Computed values

Task: estimate the PBE+D3(BJ) result for ordered Mo0.25W0.75S2 in R3m ((0001) in-plane biaxial strain of -1.5%).
Answer: ΔE vs. the undeformed cell 7.702 meV per atom and average of the two in-plane principal stresses (tension taken as positive) -4.705 GPa

Q: What does PET-MAD-S 1.6 (machine-learned potential) give for ordered Ta0.5Nb1.5Mo in P-3m1 (shear strain of +1.5% between the [0001] and [1-100] directions)?
A: The ΔE vs. the undeformed cell is 0.703 meV per atom and the σ_shear is 0.874 GPa.